phonons alone in r2SCAN, at 300 K run on ThRh₃ (Pm3̄m, cubic) finished: mean free path of electrons at 300 K = 7.2 nm
DFT-r2SCAN run on PbInBr₃ (R3̄, rhombohedral) finished: net magnetic moment = 0.00 μB per atom
DFT-r2SCAN run on ThNCl (thorium nitride chloride) (P4/nmm, tetragonal) finished: density = 7.98 g/cm³, energy above competing phases = -318 meV/atom, cohesive energy = 6.45 eV/atom
r2SCAN+rVV10 run on PdGeSe (P213) finished: density = 7.72 g/cm³, energy above competing phases = 28 meV/atom, cohesive energy = 4.16 eV/atom